First-principles data

compound  space group  system  method  remark  magnetization M [μB/atom]  experiment
CoFe  R3̄m, #166  -  DFT-PBE  -  2.0  CoFe (Pm-3m): saturation moment per atom 2.5 μB (0 K)
ZrTiCr₂N₄  P2/m, #10  -  DFT (r2SCAN)  doubtful  0.5  -
Y₃VCo₈  R3m, #160  -  DFT-PBE  -  0.5  -
AlCo  P4/nmm, #129  -  DFT-PBE  -  0.5  -
TiCuAl₂  Imm2, #44  -  DFT-PBEsol  -  0.0  -
α-bismuth ferrite  -  (101̄0) plane strained biaxially by -3%  DFT-PBE  not the ground state  0.7  BiFeO3 (perovskite): saturation moment per atom 0.01 μB (in a saturating field, 5 K, weak ferromagnetism of canted antiferromagnet, epitaxial film, SQUID magnetometry)
CrGa₄  C2/m, #12  (001) plane strained biaxially by -1%  DFT-PBEsol  -  0.0  -
Ta5Cr5N12  P321  -  hybrid DFT (HSE06)  -  0.5  -
ZrNi₆Ge₆  P6/mmm, #191  -  DFT-PBE  -  0.0  -
NiHgF₃  Pm3̄m, #221  ferromagnetic (110) planes stacked antiferromagnetically  DFT-PBEsol  -  0.0  -
CaRuO2Se  P4/mmm  at 5 GPa  DFT (r2SCAN)  doubtful  0.2  -
WFe  Cmmm, #65  -1% axial strain in the [001] direction  DFT-PBEsol  -  0.0  -